Computed values

[r2SCAN+D3(BJ)-ATM+SOC] Cu2GeTe4Zn (space group I-4), -0.5% biaxial strain in the (001) plane: energy relative to the unstrained cell = 0.312 meV/atom, mean in-plane stress, positive in tension = -0.375 GPa